Computed values

Calculations on heazlewoodite-type Ni3Se2 (relaxed using the r2SCAN functional) with r2SCAN + Boltzmann transport with a constant mean free path (remark: this method missed its lab check; the bands' parts of the mean Hall coefficient nearly cancel, so unequal scattering could change even its sign) yield an ordinary low-field Hall coefficient RH for B ∥ a at 295 K (negative for electrons) of -1.02 ×10⁻¹⁰ m³/C, a weak-field ordinary Hall constant at 295 K for a c-axis field (positive if hole-like) of -1.33 ×10⁻¹⁰ m³/C and an ordinary ⟨RH⟩ (295 K, B → 0, orientation average) of -1.12 ×10⁻¹⁰ m³/C.
Calculations on MgCu4Sn [F-43m] (r2SCAN structure) with r2SCAN + Boltzmann transport with a constant mean free path (remark: this method missed its lab check; the mean Hall coefficient's sign depends on the scattering that is assumed; the bands' parts of the mean Hall coefficient nearly cancel, so unequal scattering could change even its sign) yield a low-field Hall coefficient R0 at T = 295 K of 3.72 ×10⁻¹⁰ m³/C.
With r2SCAN with spin–orbit coupling + Boltzmann transport with a constant relaxation time, we obtain for RbTe2O6 [Fd-3m] (relaxed using the r2SCAN functional) (remark: the same calculation in r2SCAN missed its lab check on Hall coefficients for a constant mean free path; its Fermi surface is small, so slight doping could change this greatly; the mean Hall coefficient's sign depends on the scattering that is assumed) a low-field Hall coefficient R0 at T = 295 K of -20.7 ×10⁻¹⁰ m³/C.
Calculations on Rb4Au7Sn2 [R-3m] (relaxed using the r2SCAN functional) with r2SCAN with spin–orbit coupling + Boltzmann transport with a constant mean free path (remark: the same calculation in r2SCAN missed its lab check) yield an ordinary low-field Hall coefficient RH for B ∥ a at 295 K (negative for electrons) of -3.76 ×10⁻¹⁰ m³/C, a weak-field ordinary Hall constant at 295 K for a c-axis field (positive if hole-like) of -33.5 ×10⁻¹⁰ m³/C and an ordinary ⟨RH⟩ (295 K, B → 0, orientation average) of -13.7 ×10⁻¹⁰ m³/C.
With HSE06 + Boltzmann transport with a constant relaxation time, we obtain for LiCaSn [P-6m2] (relaxed using the r2SCAN functional) (remark: the same calculation in r2SCAN missed its lab check on Hall coefficients for a constant mean free path) an ordinary low-field Hall coefficient RH for B ∥ a at 295 K (negative for electrons) of 19.6 ×10⁻¹⁰ m³/C, a weak-field ordinary Hall constant at 295 K for a c-axis field (positive if hole-like) of 15.4 ×10⁻¹⁰ m³/C and an ordinary ⟨RH⟩ (295 K, B → 0, orientation average) of 18.2 ×10⁻¹⁰ m³/C.
Calculations on delta-ZrH2 [Fm-3m] (r2SCAN structure) with r2SCAN with spin–orbit coupling + Boltzmann transport with a constant mean free path (remark: the same calculation in r2SCAN missed its lab check; the lattice has imaginary phonons at 295 K in one or more functionals) yield a low-field Hall coefficient R0 at T = 295 K of -1.35 ×10⁻¹⁰ m³/C.
With r2SCAN with spin–orbit coupling + Boltzmann transport with a constant mean free path, we obtain for Re3B [Cmcm] (geometry optimized at the r²SCAN level, axis convention a < c < b) (remark: the same calculation in r2SCAN missed its lab check; so anisotropic that a polycrystal's value can lie far from the mean) an ordinary low-field Hall coefficient RH for B ∥ a at 295 K (negative for electrons) of -1.16 ×10⁻¹⁰ m³/C, a low-field Hall coefficient R0 for H ∥ b at T = 295 K of -0.071 ×10⁻¹⁰ m³/C, a weak-field ordinary Hall constant at 295 K for a c-axis field (positive if hole-like) of -1.35 ×10⁻¹⁰ m³/C and an ordinary ⟨RH⟩ (295 K, B → 0, orientation average) of -0.860 ×10⁻¹⁰ m³/C.
With HSE06 + Boltzmann transport with a constant mean free path, we obtain for Nb4AlC3 [P63/mmc] (relaxed using the r2SCAN functional) (remark: the same calculation in r2SCAN missed its lab check; so anisotropic that a polycrystal's value can lie far from the mean) an ordinary low-field Hall coefficient RH for B ∥ a at 295 K (negative for electrons) of -12.0 ×10⁻¹⁰ m³/C, a weak-field ordinary Hall constant at 295 K for a c-axis field (positive if hole-like) of -3.93 ×10⁻¹⁰ m³/C and an ordinary ⟨RH⟩ (295 K, B → 0, orientation average) of -9.28 ×10⁻¹⁰ m³/C.
With r2SCAN + Boltzmann transport with electron-phonon scattering, we obtain for BaPt [P63/mmc] (remark: this method missed its lab check on Hall coefficients for a constant mean free path; may not be converged) an ordinary low-field Hall coefficient RH for B ∥ a at 295 K (negative for electrons) of 17.6 ×10⁻¹⁰ m³/C, a weak-field ordinary Hall constant at 295 K for a c-axis field (positive if hole-like) of 11.7 ×10⁻¹⁰ m³/C, an ordinary ⟨RH⟩ (295 K, B → 0, orientation average) of 15.6 ×10⁻¹⁰ m³/C and a 295 K Hall mobility calculated from directional means (phonon scattering only) of 56 cm2/V·s.
With PBEsol + Boltzmann transport with a constant mean free path, we obtain for Nb5Ga4 [P63/mcm] (relaxed using the r2SCAN functional) (remark: the same calculation in r2SCAN missed its lab check; the mean Hall coefficient's sign depends on the scattering that is assumed) an ordinary low-field Hall coefficient RH for B ∥ a at 295 K (negative for electrons) of 3.57 ×10⁻¹⁰ m³/C, a weak-field ordinary Hall constant at 295 K for a c-axis field (positive if hole-like) of -2.67 ×10⁻¹⁰ m³/C and an ordinary ⟨RH⟩ (295 K, B → 0, orientation average) of 1.49 ×10⁻¹⁰ m³/C.
Calculations on NaCl-type SnP (relaxed using the r2SCAN functional) with LAK + Boltzmann transport with a constant relaxation time (remark: the same calculation in r2SCAN missed its lab check on Hall coefficients for a constant mean free path) yield a low-field Hall coefficient R0 at T = 295 K of -2.06 ×10⁻¹⁰ m³/C.
Calculations on YCuP2 [P4/nmm] (r2SCAN structure) with r2SCAN with spin–orbit coupling + Boltzmann transport with a constant mean free path (remark: the same calculation in r2SCAN missed its lab check; the mean Hall coefficient's sign depends on the scattering that is assumed; so anisotropic that a polycrystal's value can lie far from the mean; numerically unsure, as it hardly conducts in one direction) yield an ordinary low-field Hall coefficient RH for B ∥ a at 295 K (negative for electrons) of 1.30 ×10⁻¹⁰ m³/C, a weak-field ordinary Hall constant at 295 K for a c-axis field (positive if hole-like) of 2.04 ×10⁻¹⁰ m³/C and an ordinary ⟨RH⟩ (295 K, B → 0, orientation average) of 1.55 ×10⁻¹⁰ m³/C.
Calculations on skutterudite BaRu4Sb12 (relaxed using the r2SCAN functional) with HSE06 + Boltzmann transport with a constant mean free path (remark: the same calculation in r2SCAN missed its lab check; the mean Hall coefficient's sign depends on the scattering that is assumed) yield a low-field Hall coefficient R0 at T = 295 K of 27.5 ×10⁻¹⁰ m³/C.
With r2SCAN + Boltzmann transport with a constant mean free path, we obtain for ScNiGe [Pnma] (r2SCAN-optimized geometry with lattice parameters b < a < c) (remark: this method missed its lab check; so anisotropic that a polycrystal's value can lie far from the mean) an ordinary low-field Hall coefficient RH for B ∥ a at 295 K (negative for electrons) of 3.66 ×10⁻¹⁰ m³/C, a low-field Hall coefficient R0 for H ∥ b at T = 295 K of 2.67 ×10⁻¹⁰ m³/C, a weak-field ordinary Hall constant at 295 K for a c-axis field (positive if hole-like) of 2.15 ×10⁻¹⁰ m³/C and an ordinary ⟨RH⟩ (295 K, B → 0, orientation average) of 2.83 ×10⁻¹⁰ m³/C.
Calculations on C14 Laves phase KAu2 [P63/mmc] (r2SCAN structure) with PBEsol + Boltzmann transport with a constant mean free path (remark: the same calculation in r2SCAN missed its lab check) yield an ordinary low-field Hall coefficient RH for B ∥ a at 295 K (negative for electrons) of -0.721 ×10⁻¹⁰ m³/C, a weak-field ordinary Hall constant at 295 K for a c-axis field (positive if hole-like) of -4.95 ×10⁻¹⁰ m³/C and an ordinary ⟨RH⟩ (295 K, B → 0, orientation average) of -2.13 ×10⁻¹⁰ m³/C.
With r2SCAN + Boltzmann transport with a constant mean free path, we obtain for YAl2Si2 [P-3m1] (relaxed using the r2SCAN functional) (remark: this method missed its lab check; so anisotropic that a polycrystal's value can lie far from the mean) an ordinary low-field Hall coefficient RH for B ∥ a at 295 K (negative for electrons) of -7.70 ×10⁻¹⁰ m³/C, a weak-field ordinary Hall constant at 295 K for a c-axis field (positive if hole-like) of -2.43 ×10⁻¹⁰ m³/C and an ordinary ⟨RH⟩ (295 K, B → 0, orientation average) of -5.94 ×10⁻¹⁰ m³/C.
With PBEsol + Boltzmann transport with a constant relaxation time, we obtain for Pt5GaP [P4/mmm] (r2SCAN structure) (remark: the same calculation in r2SCAN missed its lab check on Hall coefficients for a constant mean free path; the lattice has imaginary phonons at 295 K in one or more functionals; a component's sign depends on the scattering that is assumed) an ordinary low-field Hall coefficient RH for B ∥ a at 295 K (negative for electrons) of 8.24 ×10⁻¹⁰ m³/C, a weak-field ordinary Hall constant at 295 K for a c-axis field (positive if hole-like) of 11.5 ×10⁻¹⁰ m³/C and an ordinary ⟨RH⟩ (295 K, B → 0, orientation average) of 9.33 ×10⁻¹⁰ m³/C.
With LAK + Boltzmann transport with a constant relaxation time, we obtain for TaBe2 [Fd-3m] (r2SCAN structure) (remark: the same calculation in r2SCAN missed its lab check on Hall coefficients for a constant mean free path; the mean Hall coefficient's sign depends on the scattering that is assumed) a low-field Hall coefficient R0 at T = 295 K of 1.13 ×10⁻¹⁰ m³/C.
With LAK + Boltzmann transport with a constant mean free path, we obtain for HfIrSn [P-62m] (r2SCAN structure) (remark: the same calculation in r2SCAN missed its lab check; so anisotropic that a polycrystal's value can lie far from the mean; numerically unsure, as it hardly conducts in one direction) an ordinary low-field Hall coefficient RH for B ∥ a at 295 K (negative for electrons) of 23.3 ×10⁻¹⁰ m³/C, a weak-field ordinary Hall constant at 295 K for a c-axis field (positive if hole-like) of 75.8 ×10⁻¹⁰ m³/C and an ordinary ⟨RH⟩ (295 K, B → 0, orientation average) of 40.8 ×10⁻¹⁰ m³/C.
Calculations on ScCuSi [P-62m] (relaxed using the r2SCAN functional) with LAK + Boltzmann transport with a constant relaxation time (remark: the same calculation in r2SCAN missed its lab check on Hall coefficients for a constant mean free path; so anisotropic that a polycrystal's value can lie far from the mean) yield an ordinary low-field Hall coefficient RH for B ∥ a at 295 K (negative for electrons) of -4.82 ×10⁻¹⁰ m³/C, a weak-field ordinary Hall constant at 295 K for a c-axis field (positive if hole-like) of 28.1 ×10⁻¹⁰ m³/C and an ordinary ⟨RH⟩ (295 K, B → 0, orientation average) of 6.14 ×10⁻¹⁰ m³/C.
With r2SCAN with spin–orbit coupling + Boltzmann transport with a constant relaxation time, we obtain for B2 AuZn (relaxed using the r2SCAN functional) (remark: the same calculation in r2SCAN missed its lab check on Hall coefficients for a constant mean free path; the lattice has imaginary phonons at 295 K in one or more functionals) a low-field Hall coefficient R0 at T = 295 K of 0.083 ×10⁻¹⁰ m³/C.
With PBEsol + Boltzmann transport with a constant relaxation time, we obtain for AlB2-type ScB2 [P6/mmm] (r2SCAN structure) (remark: the same calculation in r2SCAN missed its lab check on Hall coefficients for a constant mean free path; a component's sign depends on the scattering that is assumed) an ordinary low-field Hall coefficient RH for B ∥ a at 295 K (negative for electrons) of 0.859 ×10⁻¹⁰ m³/C, a weak-field ordinary Hall constant at 295 K for a c-axis field (positive if hole-like) of 0.728 ×10⁻¹⁰ m³/C and an ordinary ⟨RH⟩ (295 K, B → 0, orientation average) of 0.815 ×10⁻¹⁰ m³/C.
With r2SCAN with spin–orbit coupling + Boltzmann transport with a constant mean free path, we obtain for Cu3AsS4 [P-43m] (r2SCAN structure) (remark: the same calculation in r2SCAN missed its lab check; the mean Hall coefficient's sign depends on the scattering that is assumed) a low-field Hall coefficient R0 at T = 295 K of 9.76 ×10⁻¹⁰ m³/C.
With LAK + Boltzmann transport with a constant mean free path, we obtain for orthorhombic PtBi2 (crystal structure from r²SCAN, cell edges a, b, c in order of increasing length) (remark: the same calculation in r2SCAN missed its lab check; without dispersion, so weakly bound layers or chains may lie too far apart) an ordinary low-field Hall coefficient RH for B ∥ a at 295 K (negative for electrons) of -5.75 ×10⁻¹⁰ m³/C, a low-field Hall coefficient R0 for H ∥ b at T = 295 K of -12.1 ×10⁻¹⁰ m³/C, a weak-field ordinary Hall constant at 295 K for a c-axis field (positive if hole-like) of -10.1 ×10⁻¹⁰ m³/C and an ordinary ⟨RH⟩ (295 K, B → 0, orientation average) of -9.33 ×10⁻¹⁰ m³/C.
With HSE06 + Boltzmann transport with a constant relaxation time, we obtain for RhSn [P213] (relaxed using the r2SCAN functional) (remark: the same calculation in r2SCAN missed its lab check on Hall coefficients for a constant mean free path; the mean Hall coefficient's sign depends on the scattering that is assumed) a low-field Hall coefficient R0 at T = 295 K of 11.9 ×10⁻¹⁰ m³/C.
Calculations on LaNiC2 [Amm2] (axes a < b < c) with RPBE + Boltzmann transport with electron-phonon scattering (remark: the same calculation in r2SCAN missed its lab check on Hall coefficients for a constant mean free path; so anisotropic that a polycrystal's value can lie far from the mean) yield an ordinary low-field Hall coefficient RH for B ∥ a at 295 K (negative for electrons) of 11.5 ×10⁻¹⁰ m³/C, a low-field Hall coefficient R0 for H ∥ b at T = 295 K of -0.522 ×10⁻¹⁰ m³/C, a weak-field ordinary Hall constant at 295 K for a c-axis field (positive if hole-like) of -0.063 ×10⁻¹⁰ m³/C, an ordinary ⟨RH⟩ (295 K, B → 0, orientation average) of 3.63 ×10⁻¹⁰ m³/C and a 295 K Hall mobility calculated from directional means (phonon scattering only) of 3.8 cm2/V·s.
Calculations on CaGa [Cmcm] (geometry optimized at the r²SCAN level, axis convention a < c < b) with LAK + Boltzmann transport with a constant relaxation time (remark: the same calculation in r2SCAN missed its lab check on Hall coefficients for a constant mean free path; the lattice has imaginary phonons at 295 K in one or more functionals; so anisotropic that a polycrystal's value can lie far from the mean) yield an ordinary low-field Hall coefficient RH for B ∥ a at 295 K (negative for electrons) of 7.60 ×10⁻¹⁰ m³/C, a low-field Hall coefficient R0 for H ∥ b at T = 295 K of -1.72 ×10⁻¹⁰ m³/C, a weak-field ordinary Hall constant at 295 K for a c-axis field (positive if hole-like) of -0.088 ×10⁻¹⁰ m³/C and an ordinary ⟨RH⟩ (295 K, B → 0, orientation average) of 1.93 ×10⁻¹⁰ m³/C.
Calculations on B2 PdBe (relaxed using the r2SCAN functional) with r2SCAN with spin–orbit coupling + Boltzmann transport with a constant relaxation time (remark: the same calculation in r2SCAN missed its lab check on Hall coefficients for a constant mean free path; the lattice has imaginary phonons at 295 K in one or more functionals; the mean Hall coefficient's sign depends on the scattering that is assumed) yield a low-field Hall coefficient R0 at T = 295 K of 0.609 ×10⁻¹⁰ m³/C.
With r2SCAN + Boltzmann transport with a constant relaxation time, we obtain for Li2ZnSi [P63/mmc] (r2SCAN structure) (remark: this method missed its lab check on Hall coefficients for a constant mean free path; so anisotropic that a polycrystal's value can lie far from the mean) an ordinary low-field Hall coefficient RH for B ∥ a at 295 K (negative for electrons) of -24.5 ×10⁻¹⁰ m³/C, a weak-field ordinary Hall constant at 295 K for a c-axis field (positive if hole-like) of 14.0 ×10⁻¹⁰ m³/C and an ordinary ⟨RH⟩ (295 K, B → 0, orientation average) of -11.7 ×10⁻¹⁰ m³/C.
Calculations on LaAuCd [P-62m] (relaxed using the r2SCAN functional) with r2SCAN + Boltzmann transport with a constant relaxation time (remark: this method missed its lab check on Hall coefficients for a constant mean free path; a component's sign depends on the scattering that is assumed) yield an ordinary low-field Hall coefficient RH for B ∥ a at 295 K (negative for electrons) of 1.15 ×10⁻¹⁰ m³/C, a weak-field ordinary Hall constant at 295 K for a c-axis field (positive if hole-like) of 7.42 ×10⁻¹⁰ m³/C and an ordinary ⟨RH⟩ (295 K, B → 0, orientation average) of 3.24 ×10⁻¹⁰ m³/C.
Calculations on Sr3Tl5 [Cmcm] (r2SCAN-optimized geometry with lattice parameters b < a < c) with LAK + Boltzmann transport with a constant mean free path (remark: the same calculation in r2SCAN missed its lab check; a component's sign depends on the scattering that is assumed) yield an ordinary low-field Hall coefficient RH for B ∥ a at 295 K (negative for electrons) of -3.12 ×10⁻¹⁰ m³/C, a low-field Hall coefficient R0 for H ∥ b at T = 295 K of -7.34 ×10⁻¹⁰ m³/C, a weak-field ordinary Hall constant at 295 K for a c-axis field (positive if hole-like) of 0.522 ×10⁻¹⁰ m³/C and an ordinary ⟨RH⟩ (295 K, B → 0, orientation average) of -3.31 ×10⁻¹⁰ m³/C.
With HSE06 + Boltzmann transport with a constant relaxation time, we obtain for body-centered cubic Mo (relaxed using the r2SCAN functional) (remark: the same calculation in r2SCAN missed its lab check on Hall coefficients for a constant mean free path; the mean Hall coefficient's sign depends on the scattering that is assumed) a low-field Hall coefficient R0 at T = 295 K of 0.754 ×10⁻¹⁰ m³/C.